At the harmonic transition-state theory on RPBE//rev-vdW-DF2 level, the reaction MoH2Cp2* → MoH2(Cp)* + (Cp)* on Mo(110) precovered with 4.6 H per nm² (1.75 nm² cell) (remark: may be too fast, as any rise to the separated fragments isn't counted) shows a log10 of the rate constant of the forward reaction in s⁻¹ at 200 °C of 11.0, a log10 of the rate constant of the forward reaction in s⁻¹ at 300 °C of 11.4, a log10 of the rate constant of the forward reaction in s⁻¹ at 400 °C of 11.6 and a log10(sr) at 300 °C, with sr the reactive sticking coefficient without blocking by the layer of 0.0.
At the HSE06 hybrid DFT level, Ga on Si's site next to N on O's site in α-quartz SiO2 in P3221 (charge 0, spin 1, about C1 symmetry, nucleus: Si with 3 O at 1.59 Å and 1 N at 1.77 Å, 1.77 Å from the atom with the most spin) (remark: the isotropic part lacks core polarization) shows a smallest-magnitude principal value of the ²⁹Si hyperfine tensor of 24.9 MHz, a ²⁹Si principal hyperfine coupling constant (intermediate in magnitude) of 27.3 MHz and a largest-magnitude principal value of the ²⁹Si hyperfine tensor of 27.4 MHz.
At the r2SCAN on r2SCAN+rVV10 geometries level, a Ga atom (in C2H6GaO; bonded to O and C, and to 2 O of the surface) of the adsorbed product of the step O-GaEt2* + H2O → O-GaEt(OH)* + C2H6 (earlier: GaEt3 binds at O-H and loses Et as C2H6) on hydroxyl-covered wurtzite-type ZnO(0001) bearing 5.6 bridge-bonded OH groups per square nanometer (coverage 0.92 per nm²) (remark: the slab has an unscreened polarization field; the product may have lower forms) shows a Q_Bader of Ga (ground state) of 1.67 e, a Q_Bader of Ga (final state, incl. core-hole charge) of 2.00 e and an adsorbate's uptake of Bader electrons in response to core ionisation (overstates the charge transfer) of 0.34.
According to DD-RSH-CAM, Sn on Sb's site in zinc-blende GaSb in F-43m (remark: this method missed its lab check) has a most positive stable charge state of 0.00 e and a lowest thermodynamically stable charge state of -1 e.
According to PBE0-D3(BJ), the gas-phase reaction MoBr4 + SiH4 → MoHBr3 + SiH3Br has an absolute wavenumber of the transition state's imaginary normal mode of 186 1/cm, a RTS(Si-H) for bond breaking of 1.718 Å, a RTS(Mo-Br) for bond breaking of 2.614 Å, a r‡(Mo···H), forming of 1.737 Å and a r‡(Br···Si), forming of 2.634 Å.
According to RPBE on rescaled rev-vdW-DF2 geometries, outward C diffusion at Pd(100) (1.6 C atoms/nm², from its most stable site 2.15 to 4.3 Å deep to that up to 2.15 Å deep) has an overall ΔE‡ (no ZPE correction) of 1.06 eV.
According to PBEsol + Landauer transport, the fcc iridium (111) junction with a 4-atomic-plane rock-salt TaN(001) liner (listed from the bottom up, matched at 15:10:15 surface cells, strained by up to 1.5%, each crystal's close-packed rows turned from the last one's by 4° then 4°, the two leads twinned) (remark: the same calculation in r2SCAN missed its lab check on sharp joins of pure metals; an idealized interface) has a RA product of 5.88 fΩ m², a ⟨R⟩, average electron reflection probability of 91.8 % and a Landauer G/A of 0.1563 ×10¹⁵ S/m².
At the PBE0-D3(BJ)//ωB97X-D3(BJ) level, dissociative electron ionisation of an isolated CF4 molecule into CF3⁺, atomic fluorine and 2 outgoing electrons shows a thermochemical onset at 0 K of 14.48 eV.
According to HSE06 on r2SCAN geometries, a Zn atom (bonded to 5 O and 1 H; to 6 O without the defect; 1.87 Å from the defect) at an O vacancy holding one H (charge -1; as H on metal; the missing O was bonded to 1 Ga and 3 Zn; nearest metals Ga at 1.6 Å, Zn at 1.6 Å, Ga at 2.0 Å, Ga at 3.2 Å and Ga at 3.3 Å) in non-crystalline In–Ga–Zn oxide with [In]:[Ga]:[Zn] = 1:3:2 (remark: such values missed their lab check; a learned potential made the glass; it may ionize in a larger cell; metals trap two of the electrons, and in HSE06 such forms are almost never as stable as charge +1) has a ⁶⁷Zn quadrupole coupling constant (C_Q) of 10.4 MHz.
According to GGA-PBEsol, rutile-phase TiO2 doped substitutionally with 1 Mg in place of Ti and interstitially with 2 H per 8 formula units (lowest arrangement found, stress-free, space group Cm, the ideal rutile cell's axes a ≤ b) (remark: not checked against measurements; undoped rutile TiO2 comes out much too soft; includes local shifts around the defects) has a mean polar off-centring of titanium along the a axis of 0.088 Å, a mean polar displacement Δ_Ti along b of 0.046 Å, a mean polar displacement Δ_Ti along c of 0.000 Å and a P_ionic from formal oxidation states of 14.2 μC cm⁻².
According to HSE06-D3//r2SCAN+rVV10, adsorbed HfCl4 on hydroxylated bixbyite-type In2O3(111), 3.4 bridging OH/nm² (coverage 0.56 per nm², intact) (remark: not checked against measurements; at best metastable, as a reacted form is lower in r2SCAN+rVV10; a bond of the surface opens) has an E_slab+ads − E_slab − E_ads,free of -3.31 eV.
According to ωB97M-V//ωB97X-D3(BJ), the gas-phase dissociative ionization e⁻ + SnMeF → SnMe⁺ + F + 2 e⁻ (remark: not checked against measurements) has a thermochemical onset at 0 K of 11.81 eV.